In3GaPSb3 (space group Cm) by PBE → density of states within about 0.4 eV of the Fermi energy 0.090 states/eV per atom
CNV2 (space group P4/mmm) by PBE → density of states within about 0.4 eV of the Fermi energy 0.688 states/eV per atom
B2C2Y (space group C2/m), point defect V_C×, 30-atom cell by PBE → density of states within about 0.4 eV of the Fermi energy 0.180 states/eV per atom
CuAl7 (space group R-3m), neutral Al-on-Cu antisite, 32-atom cell by PBE → density of states within about 0.4 eV of the Fermi energy 0.357 states/eV per atom
Ge2Sn (space group P3m1), point defect Sb_Sn (site 2 of 2), 1 in 8 by PBE → density of states within about 0.4 eV of the Fermi energy 0.146 states/eV per atom
BiNbTe3Se (space group Pmn21) by SCAN → density of states within about 0.4 eV of the Fermi energy 0.451 states/eV per atom
Li3Te3Tl (space group Pm-3m), point defect V_Tl×, 28-atom cell by PBEsol → density of states within about 0.4 eV of the Fermi energy 0.472 states/eV per atom
CoCuSn2 (space group P-3m1), Zn substituting for Co, 25% Zn by LAK → density of states within about 0.4 eV of the Fermi energy 0.494 states/eV per atom